HISS run on MnCoO4 (space group C2/m) finished: calculated widest band gap in the vicinity of the Fermi level = 3.100 eV, calculated energy gap between occupied and unoccupied states = 3.100 eV, largest on-site spin moment = 2.830 Bohr magnetons
r2SCAN run on Ba2UMnO6 (space group Fm-3m), W substituting for U, 1 in 4 (remark: doubtful) finished: calculated widest band gap in the vicinity of the Fermi level = 0.584 eV
PBE0 run on stannite-type Cu2CdSiTe4, point defect Sb_Cu, 1 in 8 finished: calculated widest band gap in the vicinity of the Fermi level = 1.495 eV, calculated energy gap between occupied and unoccupied states = 1.495 eV
DD-RSH-CAM run on H8CdCuO4Cl4 (space group P-1) (remark: doubtful) finished: calculated widest band gap in the vicinity of the Fermi level = 6.495 eV
mBJ run on Sr3GeO5 (space group I4/mcm), point defect In_Ge, 1 in 4 finished: calculated widest band gap in the vicinity of the Fermi level = 3.802 eV, calculated energy gap between occupied and unoccupied states = 0.000 eV
PBEsol run on In5GaAl3As9 (space group P1), close pair finished: calculated widest band gap in the vicinity of the Fermi level = 0.331 eV, calculated energy gap between occupied and unoccupied states = 0.331 eV
PBE0+SOC run on In6GaN7 (space group I-4m2) finished: calculated widest band gap in the vicinity of the Fermi level = 1.337 eV, calculated energy gap between occupied and unoccupied states = 1.337 eV
SCAN+rVV10 run on InGa5P3As3 (space group P3m1) finished: calculated widest band gap in the vicinity of the Fermi level = 0.514 eV, calculated energy gap between occupied and unoccupied states = 0.514 eV